First-principles data

orthorhombic CsYF$_4$ (Cmcm) / HSE06 / theoretical band gap: 8.35 eV
rhombohedral Hg$_3$WO$_6$ (R-3) / r2SCAN / theoretical band gap: 2.76 eV
monoclinic AgAsSeS (Cc) / HSE06 / theoretical band gap: 1.05 eV
trigonal Eu$_2$MgCl$_6$ (P-3) / r2SCAN / theoretical band gap: 1.90 eV
orthorhombic LiScSiO$_4$ (Cmcm) / HSE06 / theoretical band gap: 5.20 eV
monoclinic Rb$_3$GeSe$_3$ (C2/m) / HSE06 / theoretical band gap: 2.72 eV
BiZnO2Cl (P4mm) / HSE06+D3 / theoretical band gap: 3.37 eV
monoclinic SrCuMnF$_7$ (C2/c) / HSE06 / theoretical band gap: 2.86 eV